DFT results

beta-aluminum titanate [Cmcm], Zn incorporated on the Al sublattice, 1 out of 12; r2SCAN; net μ_spin per cell: 1 μ_B; maximum local spin moment: 0.251 μ_B